First-principles data

According to r²SCAN, PtAlGe [F-43m] has a highest zone-center phonon frequency of the computed cell of 272.2 cm^-1.